{"compound": "Si-I", "system": "Sb–N defect pair (Sb_{Si}–N_{i}), charge 0, atom: Sb with 4 Si at 2.54 to 2.78 Å, part of the defect", "method": "HSE06 ΔSCF on r²SCAN geometries", "remark": "such values missed their lab check, which had only other elements; one k-point can split like atoms by about 0.3 eV", "core-level Sb 3d binding-energy shift (relative to Sb on Si's site at charge +1) [eV]": -0.97}